Simulation summary

optB88-vdW//r2SCAN+rVV10 run on a-SiO₂ (4.1 OH/nm²), reaction O-[C4H12NSi]* + Zr(NMe2)4 → O-Zr(NMe2)3* + [C4H12NSi]NMe2 (Zr(NMe2)4 = tetrakis(dimethylamido)zirconium) at a full inhibitor layer of bis(dimethylamino)dimethylsilane (bound by SiMe2(NMe2)2 + H* → SiC4H12N* + C2H7N; 2.1 per nm²), less one molecule per cell,, 1.45 nm² supercell (remark: not checked against measurements; one patch of a glass that a learned potential made; the reference layer relaxed to a lower form; the slab has a lower form) finished: saddle-point energy relative to the isolated reactants = 0.29 eV, activation energy from the adsorbed state = 1.43 eV, reaction energy with the products still adsorbed, referenced to the separated reactants = -1.21 eV, net reaction energy with reactants and products at infinite separation = -0.44 eV
r2SCAN+rVV10 run on Ru (0001), bare, reaction Hf(NMe2)4 → C8H23HfN4* + H* (by C-H scission; Hf(NMe2)4 = tetrakis(dimethylamido)hafnium) at a full inhibitor layer of N,N-dimethylaniline (bound by PhNMe2 → C8H10N* + ½ H2; 1.9 per nm²), 1.57 nm² supercell (remark: not checked against measurements; the inhibitors move aside, over an unknown barrier) finished: saddle-point energy relative to the isolated reactants = 0.52 eV, activation energy from the adsorbed state = 1.46 eV, ΔETS = ETS(with inhibitor) − ETS(without inhibitor), best site on each surface = 4.10 eV, reaction energy with the products still adsorbed, referenced to the separated reactants = 0.05 eV
optB88-vdW//r2SCAN+rVV10 run on a-Si₃N₄ with 4.3 NH₂/nm² and 4.3 NH/nm², reaction N-H* + MoOF4 → N-MoOF3* + HF, 1.16 nm² supercell (remark: r2SCAN+rVV10 missed its lab check on barriers; its edge-sharing tetrahedra may be unusually reactive; one patch of a glass that a learned potential made; the slab has a lower form) finished: saddle-point energy relative to the isolated reactants = -0.74 eV